Calculated properties

| formula | case | functional | remark | shortest bond length Co-Co [Å] | longest bond length Co-Co [Å] | bond length Co-Al (to the adsorbate) [Å] |
|---|---|---|---|---|---|---|
| uncovered (0001) face of cobalt | surface Co atom (bonded to 9 Co, and to Al of the adsorbate; level with the adsorbate-free surface's top heavy atom; one of 3 alike) beside the adsorbed product of the step AlMe3 → AlMe2* + Me*, 1.19 nm⁻² coverage | r2SCAN+rVV10 | the product may have lower forms | 2.38 | 2.48 | 2.56 |